Calculations on an In atom (bonded to 6 O; to 5 O without the defect; 2.67 Å from the defect) at interstitial H (charge -1; as a hydroxyl; nearest metals Ga at 2.4 Å, Zn at 2.6 Å, Ga at 2.6 Å, In at 2.7 Å and In at 2.9 Å) in InGaZnO$_4$ (amorphous, quench rate = 3 K/ps) with r²SCAN (remark: not checked against measurements; a learned potential made the glass; metals trap two of the electrons, and in HSE06 such forms are almost never as stable as charge +1; includes a lasting rearrangement of the glass; without the cell's charged background, about 0.2 eV higher per unit of positive charge; with the core hole its sign may differ) yield an initial-state indium 1s core-electron binding energy minus its mean value in the film without defects of -0.26 eV and an In 1s binding energy shift in the initial-state approximation, relative to the same atom without the defect of -0.29 eV.
Calculations on an In atom (bonded to 5 O; 2.83 Å from the defect) at interstitial H (charge -1; as a hydroxyl; nearest metals In at 2.5 Å, Zn at 2.7 Å, In at 2.7 Å, In at 2.8 Å and Zn at 3.1 Å) in amorphous In-Ga-Zn oxide (In:Ga:Zn = 3:1:1) with r²SCAN (remark: not checked against measurements; a learned potential made the glass; it may ionize in a larger cell; metals trap two of the electrons, and in HSE06 such forms are almost never as stable as charge +1; without the cell's charged background, about 0.2 eV higher per unit of positive charge; with the core hole its sign may differ) yield an initial-state indium 1s core-electron binding energy minus its mean value in the film without defects of -0.23 eV and an In 1s binding energy shift in the initial-state approximation, relative to the same atom without the defect of -0.06 eV.
Calculations on an In atom (bonded to 5 O; 3.31 Å from the defect) at an O vacancy holding one H (charge -1; as H on metal; the missing O was bonded to 3 In and 1 Zn; nearest metals Ga at 1.7 Å, In at 1.7 Å, In at 2.5 Å, In at 2.9 Å and Zn at 3.2 Å) in amorphous In-Ga-Zn oxide (In:Ga:Zn = 4:1:1) with r²SCAN (remark: not checked against measurements; a learned potential made the glass; metals trap two of the electrons, and in HSE06 such forms are almost never as stable as charge +1; without the cell's charged background, about 0.2 eV higher per unit of positive charge; with the core hole its sign may differ) yield an initial-state indium 1s core-electron binding energy minus its mean value in the film without defects of -0.39 eV and an In 1s binding energy shift in the initial-state approximation, relative to the same atom without the defect of -0.05 eV.
With r²SCAN, we obtain for an In atom (bonded to 5 O; to 6 O without the defect; 2.64 Å from the defect) at an O vacancy holding two H (charge +2; as one H on metal and a hydroxyl; the missing O was bonded to 2 In and 2 Zn; nearest metals Zn at 1.9 Å, In at 2.2 Å, In at 2.2 Å, Zn at 2.6 Å and Zn at 3.5 Å) in In-Ga-Zn oxide (amorphous, 2:1:1 metal atomic ratio) (remark: not checked against measurements; a learned potential made the glass; without the cell's charged background, about 0.2 eV higher per unit of positive charge; with the core hole its sign may differ) an initial-state indium 1s core-electron binding energy minus its mean value in the film without defects of -0.01 eV and an In 1s binding energy shift in the initial-state approximation, relative to the same atom without the defect of 0.40 eV.
With r²SCAN, we obtain for an In atom (bonded to 5 O; 3.86 Å from the defect) at an O vacancy holding two H (charge +2; as one H on metal and a hydroxyl; the missing O was bonded to 3 In; nearest metals In at 2.1 Å, In at 2.5 Å, Zn at 2.8 Å, In at 2.9 Å and Zn at 3.4 Å) in In-Ga-Zn oxide (amorphous, 4:2:3 metal atomic ratio) (remark: not checked against measurements; a learned potential made the glass; without the cell's charged background, about 0.2 eV higher per unit of positive charge; with the core hole its sign may differ) an initial-state indium 1s core-electron binding energy minus its mean value in the film without defects of -0.08 eV and an In 1s binding energy shift in the initial-state approximation, relative to the same atom without the defect of 0.01 eV.
Calculations on an In atom (bonded to 6 O; 3.93 Å from the defect) at interstitial H (charge +1; as a hydroxyl; nearest metals In at 2.6 Å, In at 2.7 Å, In at 2.7 Å, In at 2.8 Å and In at 3.0 Å) in amorphous In-Zn-O with In:Zn = 5:1 with r²SCAN (remark: not checked against measurements; a learned potential made the glass; without the cell's charged background, about 0.2 eV higher per unit of positive charge; with the core hole its sign may differ) yield an initial-state indium 1s core-electron binding energy minus its mean value in the film without defects of 0.10 eV and an In 1s binding energy shift in the initial-state approximation, relative to the same atom without the defect of 0.06 eV.
With r²SCAN, we obtain for an In atom (bonded to 6 O; 3.97 Å from the defect) at an O vacancy holding one H (charge +1; as H on metal; the missing O was bonded to 1 In and 3 Zn; nearest metals Zn at 2.0 Å, In at 2.1 Å, Zn at 2.4 Å, Zn at 2.5 Å and Zn at 3.4 Å) in In-Ga-Zn oxide (amorphous, 3:1:2 metal atomic ratio) (remark: not checked against measurements; a learned potential made the glass; without the cell's charged background, about 0.2 eV higher per unit of positive charge; with the core hole its sign may differ) an initial-state indium 1s core-electron binding energy minus its mean value in the film without defects of -0.11 eV and an In 1s binding energy shift in the initial-state approximation, relative to the same atom without the defect of 0.08 eV.
Calculations on an In atom (bonded to 4 O and 1 H; to 5 O without the defect; 2.06 Å from the defect) at interstitial H (charge -1; as H on metal; nearest metals Zn at 1.6 Å, In at 2.1 Å, Zn at 2.5 Å, Ga at 2.5 Å and Zn at 3.2 Å) in In-Ga-Zn oxide (amorphous, 2:1:2 metal atomic ratio) with r²SCAN (remark: not checked against measurements; a learned potential made the glass; usually not the lowest form at this charge; includes a lasting rearrangement of the glass; without the cell's charged background, about 0.2 eV higher per unit of positive charge; with the core hole its sign may differ) yield an initial-state indium 1s core-electron binding energy minus its mean value in the film without defects of -0.28 eV and an In 1s binding energy shift in the initial-state approximation, relative to the same atom without the defect of 0.23 eV.
With r²SCAN, we obtain for an In atom (bonded to 5 O; 2.58 Å from the defect) at interstitial H (charge +1; as a hydroxyl; nearest metals Ga at 2.4 Å, In at 2.6 Å, Zn at 2.6 Å, Ga at 2.8 Å and In at 3.1 Å) in In-Ga-Zn oxide (amorphous, 3:2:1 metal atomic ratio) (remark: not checked against measurements; a learned potential made the glass; without the cell's charged background, about 0.2 eV higher per unit of positive charge; with the core hole its sign may differ) an initial-state indium 1s core-electron binding energy minus its mean value in the film without defects of 0.33 eV and an In 1s binding energy shift in the initial-state approximation, relative to the same atom without the defect of 0.14 eV.
Calculations on an In atom (bonded to 6 O; to 5 O without the defect; 2.80 Å from the defect) at interstitial H (charge -1; as a hydroxyl; nearest metals Zn at 2.7 Å, In at 2.7 Å, In at 2.8 Å, Zn at 2.8 Å and In at 3.0 Å) in amorphous In-Zn-O with In:Zn = 1:1 with r²SCAN (remark: not checked against measurements; a learned potential made the glass; it may ionize in a larger cell; metals trap two of the electrons, and in HSE06 such forms are almost never as stable as charge +1; includes a lasting rearrangement of the glass; without the cell's charged background, about 0.2 eV higher per unit of positive charge; with the core hole its sign may differ) yield an initial-state indium 1s core-electron binding energy minus its mean value in the film without defects of -0.14 eV and an In 1s binding energy shift in the initial-state approximation, relative to the same atom without the defect of 0.00 eV.
With r²SCAN, we obtain for an In atom (bonded to 6 O; to 5 O without the defect; 2.95 Å from the defect) at interstitial H (charge -1; as a hydroxyl; nearest metals In at 2.7 Å, In at 2.9 Å, In at 2.9 Å, In at 3.0 Å and In at 3.2 Å) in amorphous In$_2$O$_3$ (a-In$_2$O$_3$) (remark: not checked against measurements; a learned potential made the glass; the structure isn't a minimum in HSE06; it may ionize in a larger cell; metals trap two of the electrons, and in HSE06 such forms are almost never as stable as charge +1; includes a lasting rearrangement of the glass; without the cell's charged background, about 0.2 eV higher per unit of positive charge; with the core hole its sign may differ) an initial-state indium 1s core-electron binding energy minus its mean value in the film without defects of -0.28 eV and an In 1s binding energy shift in the initial-state approximation, relative to the same atom without the defect of -0.05 eV.
With r²SCAN, we obtain for an In atom (bonded to 6 O; 3.80 Å from the defect) at an O vacancy (charge 0; the missing O was bonded to 2 Ga and 1 Zn; nearest metals Ga at 1.3 Å, Ga at 1.3 Å, Zn at 3.0 Å, Zn at 3.0 Å and Zn at 3.5 Å) in In-Ga-Zn oxide (amorphous, 1:3:6 metal atomic ratio) (remark: not checked against measurements; a learned potential made the glass; includes a lasting rearrangement of the glass; with the core hole its sign may differ) an initial-state indium 1s core-electron binding energy minus its mean value in the film without defects of -0.12 eV and an In 1s binding energy shift in the initial-state approximation, relative to the same atom without the defect of -0.07 eV.
Calculations on an In atom (bonded to 5 O; 3.95 Å from the defect) at interstitial H (charge -1; as H on metal; nearest metals In at 1.9 Å, In at 2.0 Å, In at 2.4 Å, Ga at 2.7 Å and Ga at 3.2 Å) in amorphous In-Ga-O with In:Ga = 2:1 with r²SCAN (remark: not checked against measurements; a learned potential made the glass; usually not the lowest form at this charge; without the cell's charged background, about 0.2 eV higher per unit of positive charge; with the core hole its sign may differ) yield an initial-state indium 1s core-electron binding energy minus its mean value in the film without defects of 0.38 eV and an In 1s binding energy shift in the initial-state approximation, relative to the same atom without the defect of -0.06 eV.
Calculations on an In atom (bonded to 5 O; 3.46 Å from the defect) at an O vacancy holding one H (charge +1; as H on metal; the missing O was bonded to 3 In and 1 Zn; nearest metals Zn at 1.8 Å, In at 2.2 Å, In at 2.3 Å, In at 2.5 Å and In at 3.6 Å) in In-Ga-Zn oxide (amorphous, 5:1:3 metal atomic ratio) with r²SCAN (remark: not checked against measurements; a learned potential made the glass; without the cell's charged background, about 0.2 eV higher per unit of positive charge; with the core hole its sign may differ) yield an initial-state indium 1s core-electron binding energy minus its mean value in the film without defects of -0.38 eV and an In 1s binding energy shift in the initial-state approximation, relative to the same atom without the defect of -0.05 eV.
Calculations on an In atom (bonded to 4 O; to 5 O without the defect; 2.45 Å from the defect) at an O vacancy holding one H (charge +1; as H on metal; the missing O was bonded to 2 In and 2 Zn; nearest metals Zn at 1.8 Å, Zn at 2.3 Å, In at 2.5 Å, In at 2.6 Å and Zn at 2.8 Å) in amorphous In-Zn-O with In:Zn = 1:3 with r²SCAN (remark: not checked against measurements; a learned potential made the glass; without the cell's charged background, about 0.2 eV higher per unit of positive charge; with the core hole its sign may differ) yield an initial-state indium 1s core-electron binding energy minus its mean value in the film without defects of 0.12 eV and an In 1s binding energy shift in the initial-state approximation, relative to the same atom without the defect of 0.24 eV.
With r²SCAN, we obtain for an In atom (bonded to 5 O; 3.88 Å from the defect) at an O vacancy holding one H (charge +1; as H on metal; the missing O was bonded to 3 In; nearest metals In at 2.0 Å, In at 2.1 Å, In at 2.2 Å, In at 3.7 Å and In at 3.7 Å) in amorphous In-Ga oxide (In:Ga = 3:1) (remark: not checked against measurements; a learned potential made the glass; without the cell's charged background, about 0.2 eV higher per unit of positive charge; with the core hole its sign may differ) an initial-state indium 1s core-electron binding energy minus its mean value in the film without defects of 0.19 eV and an In 1s binding energy shift in the initial-state approximation, relative to the same atom without the defect of 0.14 eV.